Calculated properties

* HCl adsorbed on fluorinated α-Al2O3(0001), with 5.1 terminal F and 5.1 bridging F per nm², coverage 0.73 per nm², intact: r2SCAN+rVV10 shortest bond from adsorbate Cl to surface Al 2.49 Å, shortest hydrogen bond (Cl-H···F, from the adsorbate's H to the acceptor) 1.59 Å, largest change in Cl-H bond length on adsorption 0.043 Å
* TiCl4 adsorbed on the clean NiAl(110) surface, 1.08 intact molecules per nm²: r2SCAN+rVV10 shortest bond from adsorbate Cl to surface Al 2.44 Å, shortest bond from adsorbate Ti to surface Ni 2.24 Å, largest change in Ti-Cl bond length on adsorption 0.206 Å